Simulation summary

ZrN in #225, La solute, rich limits set by the pure elements or spontaneous vacancies, ignoring other compounds by DFT-r2SCAN (remark: this method missed its lab check) -> Q (V_Zr mechanism, equilibrium, Zr-rich, from the most stable site) 6.35 eV, N-rich equilibrium activation enthalpy of diffusion via V_Zr, with its most stable site as the zero of energy 4.14 eV
ZrC in Fm-3m, dissolved Ge, rich limits set by the pure elements or spontaneous vacancies, ignoring other compounds by PBEsol on r2SCAN geometries (remark: the same calculation in r2SCAN missed its lab check; this route is in doubt) -> Q (V_Zr mechanism, equilibrium, Zr-rich, from the most stable site) 13.37 eV, C-rich equilibrium activation enthalpy of diffusion via V_Zr, with its most stable site as the zero of energy 10.47 eV
ZrSi2 in #63, Cr solute, rich limits set by the pure elements or spontaneous vacancies, ignoring other compounds by DFT-r2SCAN (remark: this method missed its lab check; may not be converged with the cell's size; this route is in doubt) -> Q (V_Zr mechanism, equilibrium, Zr-rich, from the most stable site) 9.31 eV, Si-rich equilibrium activation enthalpy of diffusion via V_Zr, with its most stable site as the zero of energy 5.94 eV